Calculated properties

Task: estimate the MACE-MPA-0 (machine-learned potential) result for BaAl2TiO6 (space group P4/mmm) (remark: without LO-TO splitting).
Answer: highest zone-center phonon frequency 895 cm⁻¹

Task: estimate the r²SCAN+rVV10 result for 1T-hafnium(IV) selenide.
Answer: computed band gap 0.79 eV
As measured, it has a band gap of 1.13 eV.